(10-11) Cs2Ga6Ge3Te14 surface [P-3m1, trigonal]; r²SCAN+rVV10; specific surface energy: 0.4 J/m2
Cs2In7Sb [P-4m2], (112) surface; r²SCAN+rVV10; specific surface energy: 0.5 J/m2
(-221) LuMoO4 surface [P-1, triclinic]; DFT-r2SCAN (remark: perhaps lowered by a distortion); specific surface energy: 1.2 J/m2
GaCrO3 [C2/c], (310) surface; r²SCAN+U; specific surface energy: 1.4 J/m2
(0001) BiGaTeO6 surface [P312, trigonal]; DFT-r2SCAN; specific surface energy: 0.8 J/m2
(101) Pd2CuBe surface [P4/mmm, tetragonal]; DFT-r2SCAN; specific surface energy: 1.9 J/m2
(110) pyrochlore lanthanum stannate surface; DFT-r2SCAN; specific surface energy: 1.2 J/m2
(101) copper germanium sulfide surface [Imm2, orthorhombic]; DFT-r2SCAN; specific surface energy: 0.4 J/m2